We ran DFT-r2SCAN on LaIn2ScO6 [P1] and found that its energy of mixing from In3ScO6 and La3ScO6 in the R-3 structure is 39.85 meV/atom.

We ran SevenNet-l3i5 (machine-learned potential) on La3In3Sc2O12 [R3] and found that its energy of mixing from In3ScO6 and La3ScO6 in the R-3 structure is 39.77 meV/atom.